| Crystal | Space group | Theory | B0 [GPa] |
|---|---|---|---|
| MoWO4 | Cm | PET-OMAD-S+D3(BJ) (machine-learned potential) | 102 |
| Ge3Si3N8 | Cc | PET-OMat-S+D3(BJ) (machine-learned potential) | 193 |